First-principles data

Crystal; Symmetry; System; Method; net spin moment [μ_B/atom]
Fe3Co2Ni7; C2; -2% biaxial strain in the (001) plane; DFT (LDA); 1.30